## CuMgVO4 (No. 63)
r²SCAN results
mean linear thermal expansion (100 K): 7.1 ppm/K
mean linear thermal expansion (200 K): 11.1 ppm/K
mean linear thermal expansion (300 K): 12.9 ppm/K
mean linear thermal expansion (400 K): 13.8 ppm/K
mean linear thermal expansion (500 K): 14.3 ppm/K
mean linear thermal expansion (700 K): 14.8 ppm/K

## Rb3Ti2Br9 (No. 36)
r2SCAN+U+rVV10 results
formation energy: -1.72 eV per atom
measured: Rb3Ti2Br9 (phase not stated): formation enthalpy = -606.4 kcal/mol

## Pt3Sb (No. 139)
HSE06 + spin-orbit coupling results
undoped Seebeck coefficient (300 K): -5 μV/K
undoped Seebeck coefficient (600 K): -7 μV/K
undoped Seebeck coefficient (900 K): -4 μV/K

## orthorhombic-I HfO2 (No. 61), Hf 4f7/2 level
HSE results
binding energy from the valence band top: 13.55 eV

## ZnO (P63mc)
r²SCAN results
remark: signs depend on the cell's orientation
ions' part of the Pockels coefficient (r33): -0.59 pm/V
ions' part of the Pockels coefficient (r13): 0.00 pm/V
ions' part of the Pockels coefficient (r51): 0.18 pm/V

## thorianite (ThO2), T/K = 600
r²SCAN results
frequency below which heat is carried in 100 nm grains (50%): 121 cm-1
frequency below which heat is carried in 100 nm grains (90%): 361 cm-1

## PbSbO2Cl (Cmcm)
r²SCAN results
remark: without LO-TO splitting
highest zone-center phonon frequency: 579 cm⁻¹

## Y3TaO7 (No. 63), p-type transport
r2SCAN + spin-orbit coupling results
Seebeck coefficient at 900 K (doping 1e+18 per cm³): 747 μV/K
Seebeck coefficient at 900 K (doping 1e+19 per cm³): 549 μV/K
Seebeck coefficient at 900 K (doping 1e+20 per cm³): 353 μV/K
Seebeck coefficient at 900 K (doping 1e+21 per cm³): 170 μV/K

## Fe2TiO5 (C2/c), at 600 K
r2SCAN+U results
lattice thermal conductivity within one 100 nm grain (a): 2.4 W/(m K)
lattice thermal conductivity within one 100 nm grain (b): 2.7 W/(m K)
lattice thermal conductivity within one 100 nm grain (c): 2.8 W/(m K)

## K2Co(SeO3)2 (C2/m)
r2SCAN+U and HSE06 results
static dielectric constant: 8.4

## Cs2CuNbSe4 (Fddd), at 300 K
r2SCAN+rVV10 results
median speed (heat carriers along the best direction): 1.4 km/s
median lifetime (heat carriers along the best direction): 5.6 ps

## FeB-type YNi
r²SCAN results
superconducting gap: 0.019 meV
London penetration depth: 65 nm
coherence length: 3000 nm
Sommerfeld coefficient with phonon enhancement: 4.5 mJ/(K² mol of formula units)
states of both spins at Fermi level: 0.69 per eV per atom
plasma energy: 3.6 eV

## chalcopyrite MgSiAs2
r²SCAN results
thermal pressure at 300 K (a): 1.2 MPa/K
thermal pressure at 300 K (b): 1.2 MPa/K
thermal pressure at 300 K (c): 0.73 MPa/K

## BiBO3 (No. 33)
r²SCAN results
calculated non-polar reference's band gap: 3.51 eV

## Ba2CaMg3F12 (No. 166)
r²SCAN results
remark: has imaginary modes
most imaginary phonon frequency: -94 cm-1
highest phonon frequency: 609 cm-1
highest longitudinal phonon frequency at gamma: 608 cm-1

## zinc-blende CdTe (No. 216)
r2SCAN+rVV10 and r2SCAN results
mean longitudinal polar phonon: 21 meV

## ZnIn2GeN4 (I-42m)
r²SCAN results
formation energy: -0.17 eV per atom

## Ga2SbAs (No. 122), T/K = 600
r2SCAN+rVV10 results
median free path (heat carriers): 84 nm
median speed (heat carriers): 2.4 km/s
median lifetime (heat carriers): 33 ps

## majindeite (Mg2Mo3O8), p-type transport
r2SCAN+U + spin-orbit coupling results
remark: The holes are so heavy that they may hop rather than move in bands, which the calculation assumes
Seebeck coefficient at 600 K (doping 1e+18 per cm³): 853 μV/K
Seebeck coefficient at 600 K (doping 1e+19 per cm³): 654 μV/K
Seebeck coefficient at 600 K (doping 1e+20 per cm³): 456 μV/K
Seebeck coefficient at 600 K (doping 1e+21 per cm³): 255 μV/K

## InAlN2 (No. 122)
r²SCAN results
highest polar longitudinal frequency: 795 cm-1

## PtSiSb (Pbca), electrons
r2SCAN + spin-orbit coupling results
remark: The undoped crystal's own electrons and holes change the coefficient by 10 μV/K or more up to 10¹⁸ per cm³ at 300 K, up to 10²⁰ at 600 K and up to 10²⁰ at 900 K, and the second set's often at heavier doping and lower temperature too. Those values, of which some even have their sign reversed, hang on the gap, and on giving electrons and holes the same relaxation time. HSE06 gives these bands a gap of 0.40 eV
highest power factor over relaxation time (300 K): 10 ×10¹⁰ W/(m K² s)
highest power factor over relaxation time (600 K): 28 ×10¹⁰ W/(m K² s)
highest power factor over relaxation time (900 K): 46 ×10¹⁰ W/(m K² s)

## BaGeTeO6 (P312), holes
r2SCAN + spin-orbit coupling results
highest power factor over relaxation time (300 K): 24 ×10¹⁰ W/(m K² s)
highest power factor over relaxation time (600 K): 25 ×10¹⁰ W/(m K² s)
highest power factor over relaxation time (900 K): 24 ×10¹⁰ W/(m K² s)

## YCuZnAs2 (P3m1)
r²SCAN results
elastic constant (C11): 169 GPa
elastic constant (C12): 48.9 GPa
elastic constant (C13): 46.7 GPa
elastic constant (C33): 160 GPa
elastic constant (C44): 15.9 GPa
elastic constant (C14): 4.6 GPa

## Ba2P2S6 (No. 14)
r2SCAN+rVV10 and r2SCAN results
hole Frohlich coupling: 3.30
hole polaron binding: 80 meV
hole polaron mass: 4.0 m_e
mean longitudinal polar phonon: 23 meV

## BeGeAsP (No. 9), T/K = 300
r²SCAN results
lattice thermal conductivity within one 100 nm grain (a): 14 W/(m K)
lattice thermal conductivity within one 100 nm grain (b): 13 W/(m K)
lattice thermal conductivity within one 100 nm grain (c): 14 W/(m K)

## La3AlS6 (No. 36), T/K = 300
r2SCAN+rVV10 results
lattice thermal conductivity (a): 3.3 W/(m K)
lattice thermal conductivity (b): 2.8 W/(m K)
lattice thermal conductivity (c): 3.9 W/(m K)

## rhombohedral WS2, electrons as charge carriers
PBEsol on HSE06 bands + spin-orbit coupling results
remark: The mobility isn't shown to be converged with the carriers' mesh of wavevectors; Its two meshes differ by a factor of 1.5 or more, so the mobility and what follows from it may be far off; The power factor isn't converged with the carriers' mesh of wavevectors
drift mobility at 300 K (a): 1300 cm²/(V s)
drift mobility at 300 K (c): 1400 cm²/(V s)

## MgCuAs (No. 129), electrons as charge carriers
r2SCAN + spin-orbit coupling results
remark: The undoped crystal's own electrons and holes change the coefficient by 10 μV/K or more up to 10¹⁹ per cm³ at 300 K, up to 10²⁰ at 600 K and up to 10²⁰ at 900 K, and the second set's often at heavier doping and lower temperature too. Those values, of which some even have their sign reversed, hang on the gap, and on giving electrons and holes the same relaxation time. r2SCAN usually makes a gap too narrow. HSE06 gives these bands a gap of 0.16 eV
highest power factor over relaxation time (300 K): 7.9 ×10¹⁰ W/(m K² s)
highest power factor over relaxation time (600 K): 30 ×10¹⁰ W/(m K² s)
highest power factor over relaxation time (900 K): 66 ×10¹⁰ W/(m K² s)

## Sr3Ga4O9 (No. 2)
r²SCAN results
percent change of axes for 1 percent of volume (a): 0.38
percent change of axes for 1 percent of volume (b): 0.31
percent change of axes for 1 percent of volume (c): 0.31

## zinc-blende ZnS
r²SCAN results
mean static permittivity: 8.7
mean polar phonon: 42 meV
mean phonon: 26 meV
measured: static permittivity = 8.3 (β)

## PtP2O6 (No. 53), T/K = 600
r²SCAN results
median free path (heat carriers): 28 nm
median speed (heat carriers): 2.6 km/s
median lifetime (heat carriers): 11 ps

## LaAs2P (No. 6)
r²SCAN results
rms displacement along one axis at 0 K (La): 0.035 Å
rms displacement along one axis at 0 K (As): 0.044 Å
rms displacement along one axis at 0 K (P): 0.051 Å